DFT results

MoO₂(NH₃)Cl* → MoO₂(HCl)(NH₂)* on the Mo/N-terminated β-Mo₂N(001) surface / harmonic transition-state theory on optB88-vdW//rev-vdW-DF2 (remark: the same calculation in rev-vdW-DF2 missed its lab check on barriers; a bond is so stretched that an adsorbate may be little more than its pieces; only an estimate, as no saddle converged) / base-10 logarithm of the reverse reaction rate constant in s⁻¹ at 300 °C 11.9
decomposition of adsorbed PF₃ to adsorbed PF₂ and adsorbed F on the silicon-terminated (101̄1) face of hexagonal MoSi₂ / harmonic transition-state theory on optB88-vdW//rev-vdW-DF2 (remark: the same calculation in rev-vdW-DF2 missed its lab check on barriers; the surface itself rearranges) / log10 of the reverse rate constant in s⁻¹ at 300 °C, per site at unit coverages 1.2
Al(CH₃)₃* dissociation to Al(CH₃)₂* and CH₃* on the Al-terminated θ-CuAl₂(001) surface at an acac precoverage of 2.2 nm⁻², 1.83 nm² cell, acac: acetylacetonate / harmonic transition-state theory on RPBE//rev-vdW-DF2 (remark: the surface itself rearranges; the layer rearranges into a higher form than its reference, and a lower one may exist; the layer has a lower arrangement that the search missed; the barrier may be too low, as DFT didn't follow the whole path; getting through the layer probably has a higher barrier) / log10 of the reverse rate constant in s⁻¹ at 300 °C, per site at unit coverages 4.8
reaction Ti(CH3)Cl3* + Si* → Ti(CH3)Cl2* + SiCl* on Si-terminated C54-TiSi2(111) / harmonic transition-state theory on r²SCAN+rVV10//rev-vdW-DF2 (remark: the same calculation in rev-vdW-DF2 missed its lab check on barriers; a pose that displaces a surface atom is lower; the barrier may be too low, as DFT didn't follow the whole path) / log10 of the reverse rate constant in s⁻¹ at 300 °C, per site at unit coverages 10.1
reaction Ti(CH3)2Cp2* → Ti(CH2)(CH3)Cp2* + H* on Al-terminated Al3Ti(110) / harmonic transition-state theory on RPBE//rev-vdW-DF2 (remark: it probably has a faster way to split) / log10 of the reverse rate constant in s⁻¹ at 300 °C, per site at unit coverages 4.7 / log10 γ at 300 °C, γ = reaction probability per gas-surface collision -18.8
reaction Ta(N(CH3)2)5* → Ta(CH3NCH2)(N(CH3)2)4* + H* on N-terminated ε-TaN(10-11) / harmonic transition-state theory on RPBE//rev-vdW-DF2 / log10 of the reverse rate constant in s⁻¹ at 300 °C, per site at unit coverages -3.1 / log10 γ at 300 °C, γ = reaction probability per gas-surface collision -19.9
SiBr₂Cl₂(ads) → SiBrCl₂(ads) + Br(ads) on Si-terminated NbSi₂(101̄2) / harmonic transition-state theory on RPBE//rev-vdW-DF2 / log10 of the reverse rate constant in s⁻¹ at 300 °C, per site at unit coverages -0.5 / log10 γ at 300 °C, γ = reaction probability per gas-surface collision -12.1
elementary step SiCl₄* → SiCl₃* + Cl* at the Co/Si-terminated (110) surface of CoSi₂ / harmonic transition-state theory on RPBE//rev-vdW-DF2 (remark: the saddle is mainly another motion than the bond's breaking) / log10 of the reverse rate constant in s⁻¹ at 300 °C, per site at unit coverages 0.5 / log10 γ at 300 °C, γ = reaction probability per gas-surface collision -13.3
decomposition of adsorbed SiHN(C(CH₃)(NCH₃))(CH₃) to adsorbed N,N'-dimethylacetamidinate and adsorbed SiH over the Ni/Si-terminated (111) surface of NiSi, Me-amd: N,N'-dimethylacetamidinate / harmonic transition-state theory on r²SCAN+rVV10//rev-vdW-DF2 (remark: the same calculation in rev-vdW-DF2 missed its lab check on barriers; the saddle has no imaginary mode on a rigid slab) / log10 of the reverse rate constant in s⁻¹ at 300 °C, per site at unit coverages 3.2
SiCl₂F₂* -> SiCl₂F* + F* on PtSi(011) with Si termination, in the b < a < c setting / harmonic transition-state theory on RPBE//rev-vdW-DF2 / log10 of the reverse rate constant in s⁻¹ at 300 °C, per site at unit coverages -6.0 / log10 γ at 300 °C, γ = reaction probability per gas-surface collision -14.6
surface step HCOOH* + O* → HCOO* + OH* on an Mo(110) slab carrying 10.7 preadsorbed O atoms per nm², surface cell area 1.12 nm² / harmonic transition-state theory on r²SCAN+rVV10//rev-vdW-DF2 (remark: the same calculation in rev-vdW-DF2 missed its lab check on clean surfaces' barriers; the layer has a lower arrangement that the search missed) / log10 of the reverse rate constant in s⁻¹ at 300 °C, per site at unit coverages 5.7
reaction IrCp(CO)2* + H* → Ir(CO)2* + CpH* on Ir(211) / harmonic transition-state theory on optB88-vdW//rev-vdW-DF2 (remark: the same calculation in rev-vdW-DF2 missed its lab check on barriers; the saddle is only one stage's, and another may be higher; DFT didn't follow the whole path) / log10 of the reverse rate constant in s⁻¹ at 300 °C, per site at unit coverages 0.4
Ti(CH₃C(CH₂)CH₃)F₃(ad) → TiF₃(ad) + CH₃C(CH₂)CH₃(ad) (γ-TiAl(110) slab, Al termination) / harmonic transition-state theory on r²SCAN+rVV10//rev-vdW-DF2 (remark: the same calculation in rev-vdW-DF2 missed its lab check on barriers; the energy of spin polarization is rev-vdW-DF2's; the slab's lower magnetic state isn't used) / log10 of the reverse rate constant in s⁻¹ at 300 °C, per site at unit coverages 6.3
Si₂H₆* + Cl* -> SiH₃SiH₂* + HCl* step on the Si-terminated TaSi₂(101̄2) slab / harmonic transition-state theory on optB88-vdW//rev-vdW-DF2 (remark: the same calculation in rev-vdW-DF2 missed its lab check on barriers; a lower path, on which other bonds change too, may exist) / log10 of the reverse rate constant in s⁻¹ at 300 °C, per site at unit coverages 5.2
AlI₂(ads) → AlI(ads) + I(ads) on Al-terminated Al₃Ta(110) / harmonic transition-state theory on RPBE//rev-vdW-DF2 (remark: the surface itself rearranges) / log10 of the reverse rate constant in s⁻¹ at 300 °C, per site at unit coverages 12.5
reaction Ru(EtCp)(dmpd)* + O* → Ru(EtCp)* + CH3C(CH2)CHC(CH3)CH2O* on Ru(0001), dmpd: 2,4-dimethylpentadienyl / harmonic transition-state theory on optB88-vdW//rev-vdW-DF2 (remark: the same calculation in rev-vdW-DF2 missed its lab check on barriers; the path may rise further; a lower path, on which other bonds change too, may exist; only an estimate, as no saddle converged) / log10 of the reverse rate constant in s⁻¹ at 300 °C, per site at unit coverages -12.1
Si₃H₈* + Cl* -> SiH₃SiH₂SiH₂* + HCl* step on the Si-terminated Mo₃Si(110) slab / harmonic transition-state theory on r²SCAN+rVV10//rev-vdW-DF2 (remark: the same calculation in rev-vdW-DF2 missed its lab check on barriers; an adsorbate has partly split) / log10 of the reverse rate constant in s⁻¹ at 300 °C, per site at unit coverages 8.6
dissociation of adsorbed SiHF₃ into adsorbed SiF₃ and adsorbed H on the Ru/Si-terminated (110) surface of CsCl-type RuSi / harmonic transition-state theory on optB88-vdW//rev-vdW-DF2 (remark: the same calculation in rev-vdW-DF2 missed its lab check on barriers; the path may rise further; it probably has a faster way to split; only an estimate, as no saddle converged) / log10 of the reverse rate constant in s⁻¹ at 300 °C, per site at unit coverages 4.5 / log10 γ at 300 °C, γ = reaction probability per gas-surface collision -1.3
reaction W((CH3)3CN)* → W(CH3C(CH2)(CH3)N)* + H* on W(110) / harmonic transition-state theory on rev-vdW-DF2 (remark: this method missed its lab check on barriers; the barrier may be far too high, as the path may not begin at the reactant's lowest pose) / log10 of the reverse rate constant in s⁻¹ at 300 °C, per site at unit coverages 0.0
reaction Si(CH3)3(N(C(CH3)(NCH(CH3)2))(CH(CH3)2))* → iPr-amd* + Si(CH3)3* on Co(0001), iPr-amd: N,N'-diisopropylacetamidinate / harmonic transition-state theory on RPBE//rev-vdW-DF2 / log10 of the reverse rate constant in s⁻¹ at 300 °C, per site at unit coverages -17.2 / log10 γ at 300 °C, γ = reaction probability per gas-surface collision -40.7
surface reaction Al(CH₃)₂Cl₂_ads → Al(CH₃)Cl₂_ads + CH₃_ads at the Al/Co-terminated (110) surface of CoAl / harmonic transition-state theory on r²SCAN+rVV10//rev-vdW-DF2 (remark: the same calculation in rev-vdW-DF2 missed its lab check on barriers; the barrier may be too low, as DFT didn't follow the whole path; no saddle, as the path falls straight to the products; the slab's lower magnetic state isn't used) / log10 of the reverse rate constant in s⁻¹ at 300 °C, per site at unit coverages 10.9
the reaction TiI4* → TiI3* + I* on Si/Ti-terminated Ti5Si3(0001) / harmonic transition-state theory on optB88-vdW//rev-vdW-DF2 (remark: the same calculation in rev-vdW-DF2 missed its lab check on barriers; the program warned about an electronic state; the barrier may be far too high, as the path may not begin at the reactant's lowest pose; it probably has a faster way to split) / log10 of the reverse rate constant in s⁻¹ at 300 °C, per site at unit coverages -12.8 / log10 γ at 300 °C, γ = reaction probability per gas-surface collision 0.0
the reaction Zn(C2H5)2* → Zn(C2H5)* + C2H5* on Cu(111) / harmonic transition-state theory on RPBE//rev-vdW-DF2 (remark: it probably has a faster way to split; no saddle, as the path falls straight to the products; a reactant or product has no intact minimum) / log10 of the reverse rate constant in s⁻¹ at 300 °C, per site at unit coverages 8.1
surface reaction SiH₃SiH₂SiH₂* → SiH₂SiH₂* + SiH₃* on the Si termination of TiSi(210) indexed with b < c < a / harmonic transition-state theory on RPBE//rev-vdW-DF2 / log10 of the reverse rate constant in s⁻¹ at 300 °C, per site at unit coverages 5.9
the reaction RhO(EtCp)* → RhO* + (EtCp)* on Rh(211) / harmonic transition-state theory on r²SCAN+rVV10//rev-vdW-DF2 (remark: the same calculation in rev-vdW-DF2 missed its lab check on barriers; the saddle has no imaginary mode on a rigid slab; the barrier may be far too high, as the path may not begin at the reactant's lowest pose; the slab's lower magnetic state isn't used) / log10 of the reverse rate constant in s⁻¹ at 300 °C, per site at unit coverages 9.9
the reaction Al(CH3CH(CH2)CH3)2* + RhF6* → Al(CH3CH(CH2)CH3)2F* + RhF5* on Al/Rh-terminated RhAl(110) / harmonic transition-state theory on rev-vdW-DF2 (remark: this method missed its lab check on barriers; further bonds break past the saddle) / log10 of the reverse rate constant in s⁻¹ at 300 °C, per site at unit coverages -21.6
the reaction WO2I2* → WO2I* + I* on Si-terminated tetragonal WSi2(112) / harmonic transition-state theory on rev-vdW-DF2 (remark: this method missed its lab check on barriers; the saddle is mainly another motion than the bond's breaking) / log10 of the reverse rate constant in s⁻¹ at 300 °C, per site at unit coverages 2.7 / log10 γ at 300 °C, γ = reaction probability per gas-surface collision 0.0
step H₂O* + Cl* → HCl* + OH* on the Ni-terminated δ-Ni₂Si(100) surface (axis setting b < a < c) / harmonic transition-state theory on rev-vdW-DF2 (remark: this method missed its lab check on barriers) / log10 of the reverse rate constant in s⁻¹ at 300 °C, per site at unit coverages 13.1
reaction RhCl(PF3)2* + Si* → Rh(PF3)2* + SiCl* on Si-terminated MnP-type RhSi(011) (axes b < a < c) / harmonic transition-state theory on RPBE//rev-vdW-DF2 / log10 of the reverse rate constant in s⁻¹ at 300 °C, per site at unit coverages 7.4
reaction SiI3N(C(CH3)(NCH3))(CH3)* → Me-amd* + SiI3* on Sc/Si-terminated ScSi(010) (axes c < a < b), Me-amd: N,N'-dimethylacetamidinate / harmonic transition-state theory on RPBE//rev-vdW-DF2 (remark: the program warned about an electronic state; it probably has a faster way to split; only an estimate, as no saddle converged; a reactant or product has no intact minimum) / log10 of the reverse rate constant in s⁻¹ at 300 °C, per site at unit coverages -13.7
AlH₃(N(CH₃)₃)(a) → AlH₂(N(CH₃)₃)(a) + H(a) on IrAl (110) with Al/Ir termination / harmonic transition-state theory on RPBE//rev-vdW-DF2 (remark: a bond is so stretched that an adsorbate may be little more than its pieces; it probably has a faster way to split) / log10 of the reverse rate constant in s⁻¹ at 300 °C, per site at unit coverages 10.2